First-principles data

Crystal; Space group; System; Theory; Remark; Result
La5FeAg2; -; (010) thin film, about 12 Å thick, orientation given in the ordered crystal's axes, with yttrium in place of the outermost lanthanum; PBEsol; -; thickness between the outermost atoms 10.45 Å
perovskite KVF3; Pm-3m, No. 221; neutral vanadium monovacancy, 40-site supercell; PBEsol; not the ground state; "cell spin magnetic moment 19 μ_B; maximum spin magnetic moment on a single atom 1.969 μ_B"
Ba2CaAu; P4mm, No. 99; lanthanum incorporated on the barium sublattice (9-fold site), substitution level 1/16; r2SCAN; -; DOS within ~0.4 eV of EF 0.975 states/eV per atom
InAlO3; R3c, No. 161; (11-20)-oriented surface, thickness t = 10.3 Å; SOGGA; -; ionization energy 6.5 eV
RbKAuSb; P21/m, No. 11; neutral gold on the potassium site, 32-atom host supercell, chemical potentials taken from the elemental phases; PBEsol; -; formation energy E_f 0.9 eV
ZnRu15Si16; Fm-3m, No. 225; -; LDA; -; DOS within ~0.4 eV of EF 0.230 states/eV per atom
In2AlGaSe6; P1; -; r2SCAN; -; average nearest-neighbor distance around Al (CN = 4) 2.413 Å
In2Al2NP3; P3m1, No. 156; neutral indium monovacancy (next to 3 N and 1 P), 32-site supercell; r2SCAN; -; "mean radial shift ⟨Δr⟩ of the defect's first neighbours (negative if inward) 0.241 Å; max. displacement of host atoms 0.406 Å"